| formula | case | method | average distance from lanthanum to the coordinated carboxyl oxygen [Å] | La–water bond distance (avg.) [Å] | number of H-bonds donated to outer-shell waters | no. of H-bonds accepted from outer H₂O |
|---|---|---|---|---|---|---|
| aqueous [La(C2HO4)(H2O)7]²⁺ ion | capped square antiprismatic, singlet, ligand bound by 2 carboxyl O, protonated at carboxyl O; ligand, in any protonation state: oxalate | B3LYP-D4/C-PCM with 12 explicit outer waters | 2.659 | 2.674 | 12 | 6 |